Q: What does LDA give for RbAlS2 (Ama2)?
A: The energy relative to the Immm phase is 4.38 meV atom⁻¹.

Task: estimate the HSE06 result for In4NPBi2 (P3m1) (at 4 GPa).
Answer: calculated VBM–CBM gap 0.00 eV